First-principles data

1. NiPdO₄ [P2/c]: HSE06 calculated least direct gap 2.50 eV